We ran HISS on a Pd_{Hf} center in monoclinic hafnia (total magnetic moment 1 μB for q = -1 and 0 μB for q = -2, metastable configuration at q = -2) (remark: a lower electronic state was found; the host also self-traps holes; such values missed their lab check) and found that its vertical emission energy for radiative hole capture at charge state -2 is 2.65 eV and its vertical photoionization energy for hole emission from charge state -1 is 5.01 eV.
When the etch step (*Si)SiF3 + HF(g) → *SiH + SiF4(g) (HF breaking the last Si-Si back bond; once the site has reacted with 2 HF) on Si(100)-(2×1), with one H on each dimer atom (1.18 nm² cell) is calculated with HSE06-D3(BJ)//r2SCAN+rVV10 (remark: not checked against measurements), the adsorption energy before reaction (negative if bound) is -0.21 eV, the energy change of reaction, separated reactants to products after desorption is -1.29 eV, the energy of reaction from the isolated reactants to the adsorbed products, without desorption is -1.59 eV and the desorption energy of the product molecule is 0.30 eV.
We ran RPBE-D3(0) on r2SCAN+rVV10 geometries on one H2 molecule on free-standing graphene with a 21.8° tilt boundary of pentagons and heptagons (remark: r2SCAN+rVV10 missed its lab check on the few such cases measured; partly strain, at r2SCAN+rVV10's lattice constant) and found that its energy of the penetration transition state with respect to the free gas is 7.32 eV and its ΔE‡ for passage through the sheet from the physisorption well is 7.39 eV.
We ran r2SCAN+rVV10 on m-phase HfO2 (P21/c), Sc dopant at 6.25% of cation sites, O vacancies at 1.56% (charge-compensating) and 1.56% (uncompensated) of O sites (0 GPa, Hf30Sc2O62 quasirandom supercell, single configuration) and found that its ECN of Sc is 6.1, its average bond length of Sc is 2.123 Å, its ECN of Hf is 6.5, its average bond length of Hf is 2.121 Å, its ECN of O is 3.4 and its average bond length of O is 2.123 Å.
When the reaction CH2N* → HCN* + H* on Si-terminated Mo5Si3(110) is calculated with RPBE//rev-vdW-DF2 (remark: not checked against measurements), the reaction energy at infinite separation of the adsorbed species is 0.45 eV.
We ran PBEsol on HSE06 geometries on the Si_{Ga}-V_{Ga} associate in IGZO (InGaZnO4) (space group P2/m) (Ga and Zn ordered in rows, charge -1, spin 1/2, about C1 symmetry, nucleus: Si with 4 O at 1.60 to 1.68 Å, part of the defect, 5.35 Å from the atom with the most spin) (remark: this charge is never the stable one; the isotropic part lacks core polarization) and found that its Fermi-contact hyperfine coupling a for silicon-29 is 0.19 MHz and its ²⁹Si anisotropic HFCC A_aniso (A∥ = A_iso + 2A_aniso) is -0.07 MHz.
When the reaction Ti(CH3C(CH2)CH3)CpCl2* → TiCpCl2* + CH3C(CH2)CH3* on Al-terminated Al3Ti(110) is calculated with RPBE//rev-vdW-DF2 (remark: the barrier may be far too high, as the path may not begin at the reactant's lowest pose; the top lies below the separated reactants or products), the activation barrier relative to the adsorbed reactant is -0.31 eV.
When surface decomposition of (CH3)3CNH2* to (CH3)3CNH* + H* on the Si termination of Mo3Si(110) is calculated with r2SCAN+rVV10//rev-vdW-DF2 (remark: not checked against measurements), the reaction energy at infinite separation of the adsorbed species is 0.08 eV.
We ran r2SCAN on interstitial Cs in amorphous InGaZnO4 (defect charge +1, energetically preferred site of each cell, arithmetic mean over cells) (remark: a learned potential made the glass) and found that its Bader charge of Cs is 0.82 e and its net spin magnetization is 0 Bohr magnetons.
When HO2⁻ binding to [Sc(H2O)7]³⁺ in water to give [Sc(HO2)(H2O)5]²⁺ with release of 2 H2O (ligand, in any protonation state: peroxide) is calculated with r2SCAN-D4/SMD//B3LYP-D4 with no outer waters (remark: the same calculation in ωB97M-V/SMD missed its lab check; the method's mean absolute error on like measurements is 8.8 log units), the log10 K_assoc at T = 25 °C is 25.4.
When a Pca2_1 Hf0.5Zr0.5O2 (001) slab in vacuum (6 cation layers) (1 × (H⁺ attached to the negative side, Cl⁻ to the positive side) per 26 Å² cell, Hf and Zr occupying alternate planes, polar along c) is calculated with LDA on r2SCAN+rVV10 geometries (remark: not checked against measurements; rough, as the bare film leaves this phase), the reaction energy relative to the bare film per pair of charges added to the surfaces, with uptake of HCl (negative if favorable) is -2.254 eV.
We ran r2SCAN+rVV10 on 4-atom nickel cluster on the (111) surface of rhodium (unreacted on the surface) (remark: this method missed its lab check; the slab's magnetism may be an artefact) and found that its energy of the heaped or upright form less the flat-lying form is 0.74 eV.
We ran r2SCAN+rVV10 on the reaction Mo(cht)(CO)3 → Mo(cht)(CO)2* + CO (Mo(cht)(CO)3 = tricarbonyl(cycloheptatriene)molybdenum) at a full inhibitor layer of (dimethylamino)trimethylsilane (bound by SiMe3(NMe2) + H* → SiC3H9* + C2H7N; 2.8 per nm²), less one molecule per cell, on amorphous SiO2 with 4.1 OH per nm² (1.45 nm² cell) (remark: not checked against measurements; one patch of a glass that a learned potential made; the slab has a lower form) and found that its E(adsorbed products) − E(separated reactants) is 0.80 eV and its ΔE_r for non-interacting reactants going to non-interacting products is 0.93 eV.
When the perovskite polymorph of BaSnO3 ((001) film at +2% biaxial strain, space group Fmmm, pseudocubic axes a ≤ b, single domain at 0 K and fixed strain) is calculated with LDA (remark: not checked against measurements; its symmetry isn't settled), the effective dielectric constant perpendicular to the film plane over a ±1 MV/cm field range is 18.6, the out-of-plane induced polarization at 1 MV/cm is 1.55 μC/cm2 and the energy density ∫E dP on charging to 1 MV/cm along the surface normal is 0.78 J/cm³.
We ran optB88-vdW//r2SCAN+rVV10 on tricarbonyl(trimethylenemethane)ruthenium adsorbed on a full inhibitor layer of butanal (bound by butanal → C4H7O* + ½ H2; 5.9 per nm²) on clean Mo(110) (simulation cell cross-section 1.54 nm²) (remark: not checked against measurements) and found that its adsorption energy of the intact molecule, negative when bound is -0.58 eV.
When hydroxylated wurtzite-structure ZnO(0001) with 5.6 bridging OH per nm², following replacement of 0.9 OH per nm² with F (1.08 nm^2 surface supercell) is calculated with r2SCAN+rVV10 (remark: from a provisional projection; the polar slab has an unscreened field), the back-bond strength as mean ICOHP before modification, Zn–O bonds that stay intact at surface Zn bonding to 1 added F is -1.87 eV and the mean ICOHP per intact Zn–O back bond in the modified surface, surface Zn carrying 1 added F is -1.72 eV.
When the Cu_Co defect 4.3 Å beneath the Co/Si-terminated (100) surface of CoSi is calculated with BEEF-vdW on rescaled rev-vdW-DF2 geometries (remark: the same calculation in rev-vdW-DF2 missed its lab check on pure metals; the clean slab may be magnetic), the formation energy of substitutional Cu on the Co site, referenced to solid Cu and ferromagnetic solid Co is 1.28 eV.
We ran PBE0-D3(BJ)//ωB97X-D3(BJ) on the gas-phase dissociative electron attachment e⁻ + BCl(OEt) → BCl + OEt⁻ (remark: not checked against measurements) and found that its thermochemical threshold at 0 K is 2.80 eV.
We ran PBEsol on HSE06 geometries on a Li_{In} center in cubic indium(III) oxide (charge -1, spin 1/2, on the In site with 6 O at a mean 2.19 Å, about C1 symmetry, nucleus: O with 1 Li at 2.09 Å and 3 In at 2.15 to 2.18 Å, 2.92 Å from the atom with the most spin) (remark: this charge is never the stable one) and found that its isotropic hyperfine parameter a for ¹⁷O is -3.04 MHz, its uniaxial hyperfine constant b of the oxygen-17 nucleus (A∥ = a + 2b) is -10.9 MHz, its electric quadrupole interaction constant eQV_zz/h of O-17 is 2.71 MHz and its spin density integrated over the atom's Voronoi cell is 0.069 electrons.
We ran r2SCAN on an O atom (bonded to 2 In, 1 Ga and 1 Zn; 2.85 Å from the defect) at an O vacancy holding one H (charge -1; as H on metal; the missing O was bonded to 1 In and 3 Zn; nearest metals Zn at 1.6 Å, Zn at 1.8 Å, In at 2.0 Å, Zn at 2.2 Å and Zn at 3.1 Å) in amorphous In-Ga-Zn-O (In:Ga:Zn = 5:1:6) (remark: such values missed their lab check; a learned potential made the glass; it may ionize in a larger cell; metals trap two of the electrons, and in HSE06 such forms are almost never as stable as charge +1) and found that its NQCC C_Q for ¹⁷O is 1.67 MHz and its η (EFG) is 0.86.
When a Pca2_1 ZrO2 (101) slab in vacuum (8 cation layers) (polar axis c, with 1 × (O²⁻ added on the positive face and O²⁻ taken off on the negative face) per 37 Å² cell) is calculated with one-shot HSE06 on r2SCAN+rVV10 orbitals and geometries (remark: not checked against measurements), the bulk energy of the parent phase with respect to monoclinic P21/c bulk is 62.4 meV per cation and the ΔIP vs. bare film (bulk VBM reference, mean of both surfaces) is -0.64 eV.
When the gas-phase reaction Co(MeCp)2 + H2 → Co(MeCp)H + MeCpH is calculated with transition-state theory on ωB97M-V//PBE0-D3(BJ) (remark: not checked against measurements; a ground state's spin is unsure; the products need a change of spin; oxidative addition wasn't searched), the log10 of the pseudo-first-order rate coefficient (s⁻¹) at 200 °C under 100 Pa of the co-reactant is -12.6, the log10 of the pseudo-first-order rate coefficient (s⁻¹) at 300 °C under 100 Pa of the co-reactant is -9.7 and the log10 of the pseudo-first-order rate coefficient (s⁻¹) at 400 °C under 100 Pa of the co-reactant is -7.7.
We ran ωB97M-V/SMD//B3LYP-D4 on the intermediate state in Al-O bond cleavage by H3PO4(aq) in Al2O3 modeled as the cluster Al(OH)F(H2O)-OAl(OH)2(H2O) (3 further explicit waters, etchant at 1 mol/L, a path on which the metal first binds the new group; at this point: with the bond whole and a new group other than water on the metal) and found that its Al(central)–O(leaving) Wiberg index is 0.39, its partial charge on the central Al from IAO population analysis is 1.57 e and its charge of the departing O atom in the intrinsic atomic orbital basis is -0.88 e.
When Fe adatom on free-standing 1L 1H-WS2 with a V_W + 3V_S defect complex of adjacent sites, cut from the upper face (adsorption from the upper side, 77 sheet atoms per supercell) is calculated with r2SCAN+rVV10, the E_HOMO − E_vac (atom side) is -5.69 eV and the lowest unoccupied molecular orbital (LUMO) energy with respect to the vacuum on the atom's side of the sheet is -5.47 eV.
When an In atom (bonded to 6 O; 3.61 Å from the defect) at interstitial H (charge +1; as a hydroxyl; nearest metals In at 2.4 Å, In at 2.5 Å, In at 2.6 Å, In at 2.8 Å and In at 3.3 Å) in a-InZnO (In:Zn = 5:1) is calculated with r2SCAN (remark: such values missed their lab check, which had only other elements; a learned potential made the glass), the ¹¹⁵In NMR quadrupolar coupling parameter C_Q is -100 MHz and the η (EFG) is 0.56.
When the reaction 2 Al3Ti(s) + AlH(CH3)2(g) → 2 TiC(s) + 7 Al(s) + 7/2 H2(g) is calculated with r2SCAN+rVV10//rev-vdW-DF2 (remark: this method missed its lab check, putting depositions too far uphill), the electronic reaction energy ΔE_r is -0.20 eV, the ΔG_rxn (200 °C, each gas at 1 bar) is -1.85 eV, the ΔG_rxn (300 °C, each gas at 1 bar) is -2.08 eV and the ΔG_rxn (400 °C, each gas at 1 bar) is -2.32 eV.
We ran HSE06 on a Si dangling bond (backed by three O) near the interface of nitrided SiO2 on Si0.75Ge0.25(110) strained to Si (at a depth of 6.1 Å in amorphous SiO2 from interface 1) (remark: one site in one model; shallow levels aren't counted) and found that its most stable defect charge state with the Fermi energy at the valence-band maximum of Si0.75Ge0.25 is 1 e and its q (E_F at Si0.75Ge0.25 CBM) is 0.00 e.
We ran RPBE + defect scattering theory on a Ge_{V} center in vanadium disilicide (VSi2) (space group P6222) (remark: not checked against measurements; only the initial slope, as a whole at.% may add far less) and found that its Tr(Δρ_0)/(3c) (c → 0) is 67.8 μΩ cm per at.%.
When the reaction Ru(C2H5)Cl3* → Ru(C2H4)Cl3* + H* on Ru(0001) is calculated with harmonic transition-state theory on rev-vdW-DF2 (remark: this method missed its lab check on barriers), the log₁₀ of the forward rate constant k_f (s⁻¹) at 200 °C is 8.1, the log₁₀ of the forward rate constant k_f (s⁻¹) at 300 °C is 8.9, the log₁₀ of the forward rate constant k_f (s⁻¹) at 400 °C is 9.5 and the lg(k_rev/s⁻¹) at 300 °C, site-normalised, unit coverages is 3.8.
We ran r2SCAN on the Σ11 (554)/(-1-18)[1-10] asymmetric tilt grain boundary in bcc Nb and found that its minimum Nb-Nb distance is 2.49 Å.
We ran r2SCAN-D4//ωB97X-D3(BJ) on gas-phase MoF4(OH) fragmentation yielding MoF4 and OH (remark: not checked against measurements) and found that its bond dissociation energy at 0 K is 3.59 eV.
When the gas-phase silylation Ru(C2H5)Cp(CO)2 + SiH4 → Ru(C2H5)(SiH3)(CO)2 + CpH is calculated with PBE0-D3(BJ)//ωB97X-D3(BJ) (ωB97X-V for some structures) (remark: not checked against measurements), the heat of reaction ΔH at 298 K is 127.2 kJ mol⁻¹.